DFT results

AuGeAs [C2, monoclinic], O substitutional on As (OAs), growth conditions giving the lowest defect formation energy
functional: r2SCAN with HSE06 band edges
formation energy at the VBM for charge state +1: 1.90 eV
formation energy at the VBM for charge state 0: 2.34 eV
formation energy at the VBM for charge state -1: 3.02 eV

AgCuHgSiS4 [I-4], Mg on Cu's site, in the growth that favours it most
functional: r2SCAN with HSE06 band edges
formation energy at the VBM for charge state +1: -0.39 eV
formation energy at the VBM for charge state 0: 1.06 eV

Si2(CN2)N2 [Aea2, orthorhombic], H interstitial defect (H_i), growth conditions giving the lowest defect formation energy
functional: r2SCAN with HSE06 band edges
formation energy at the VBM for charge state +1: -0.96 eV
formation energy at the VBM for charge state -1: 4.57 eV

MgP2 [P43212, tetragonal], As substitutional on P (AsP), Wyckoff site 8b, x = 0.2, y = 0.72, z = 0.44, growth conditions minimizing the defect formation energy
functional: r2SCAN with HSE06 band edges
formation energy at the VBM for charge state +2: 0.81 eV
formation energy at the VBM for charge state 0: 0.13 eV

Zn2GeSiP4 [I-4, tetragonal], O substitutional on P (OP), growth conditions giving the lowest defect formation energy
functional: r2SCAN with HSE06 band edges
formation energy at the VBM for charge state +1: 1.59 eV
formation energy at the VBM for charge state 0: 2.47 eV
formation energy at the VBM for charge state -1: 3.46 eV

CdZn2Te3 [Cc, monoclinic], Te antisite on the Zn site (TeZn), lattice site 4a (0.0 0.42 0.0), growth environment most favourable for its incorporation
functional: r2SCAN+rVV10 with HSE06 band edges
formation energy at the VBM for charge state +2: 1.16 eV
formation energy at the VBM for charge state +1: 1.33 eV
formation energy at the VBM for charge state 0: 1.92 eV
formation energy at the VBM for charge state -1: 3.24 eV
formation energy at the VBM for charge state -2: 4.81 eV

Bi6TeO12 [R-3, rhombohedral], O interstitial (O_i), growth conditions giving the lowest defect formation energy
functional: r2SCAN+rVV10 with HSE06 band edges
remark: further charges may be stable
formation energy at the VBM for charge state +2: 1.04 eV
formation energy at the VBM for charge state +1: 1.70 eV
formation energy at the VBM for charge state 0: 1.88 eV
formation energy at the VBM for charge state -2: 3.89 eV

HgCd3Te4 [I-42m, tetragonal], Cd antisite on the Hg site (CdHg), growth conditions giving the lowest defect formation energy
functional: r2SCAN+rVV10 with HSE06 band edges
formation energy at the VBM for charge state 0: -0.02 eV

PbSnTe2 [R3m], Te vacancy, site 3a at 0 0 0.77, in the growth that favours it most
functional: r2SCAN+rVV10 with HSE06 band edges
remark: further charges may be stable
formation energy at the VBM for charge state +2: 1.01 eV
formation energy at the VBM for charge state 0: 1.65 eV

SrGe2P2 [P42mc, tetragonal], C substitutional on P (CP), growth conditions giving the lowest defect formation energy
functional: r2SCAN with HSE06 band edges
formation energy at the VBM for charge state +1: 3.75 eV
formation energy at the VBM for charge state 0: 3.39 eV
formation energy at the VBM for charge state -1: 3.40 eV

perovskite barium zirconium sulfide, K substitutional on Ba (KBa), growth conditions giving the lowest defect formation energy
functional: r2SCAN+rVV10 with HSE06 band edges
remark: further charges may be stable
formation energy at the VBM for charge state +1: 0.69 eV
formation energy at the VBM for charge state -1: 1.48 eV

MgCdO2 [R3m], Al on Mg's site, in the growth that favours it most
functional: r2SCAN with HSE06 band edges
formation energy at the VBM for charge state +1: -2.06 eV
formation energy at the VBM for charge state 0: 0.06 eV